- hexagonal LiBaAs (No. 187), biaxially strained by +1.2% in the (0001) plane: PBEsol E_strained − E_unstrained 2.164 meV atom⁻¹, average in-plane stress (tensile positive) 1.099 GPa